{"compound": "Ni6 on θ-TaN(0001) terminated by a full NH layer in place of the next N", "system": "lowest form found, unreacted with the surface", "method": "r2SCAN+rVV10", "remark": "this method missed its lab check; a lower flat form between the capping groups may have been missed; a larger cell may hold a lower, longer shape; rests on an intact structure that is metastable against reacting with the surface; the program warned about an electronic state; the slab's magnetism may be an artefact; a cluster changed between flat and heaped in this method; an idealized termination", "energy to split into adsorbed clusters of 3 and 3 atoms [eV]": -1.20}